ZnMgLi2N2 (R3m)
functional: PBEsol
lowest optical phonon at the zone centre (negative if imaginary): 199.6 cm⁻¹
mean lattice thermal conductivity at 300 K: 7.947 W/(m K)
lattice thermal conductivity across the c axis at 300 K: 7.824 W/(m K)
lattice thermal conductivity along the c axis at 300 K: 8.194 W/(m K)
mean lattice thermal conductivity at 300 K with a single isotope of each element: 8.155 W/(m K)
mean electronic relative permittivity: 5.928

wurtz-stannite CdCu2SiS4, +1.5% strain along [010], no Poisson relaxation
functional: GW (G₀W₀@r2SCAN)
remark: doubtful: the differences between the cells may be largely numerical noise or rounding
calculated band gap: 1.9 eV
experimental value: unstrained CdCu2SiS4 (wurtz-stannite, Pmn21): band gap = 2.45 eV (300 K, indirect)

PdLi5 (P-62m)
functional: RPA@r2SCAN
energy of formation: -0.2 eV/atom

TaNbCo4Al6 (I4/mmm)
functional: PET-OMat-S (machine-learned potential)
lowest optical phonon at the zone centre (negative if imaginary): 118.2 cm⁻¹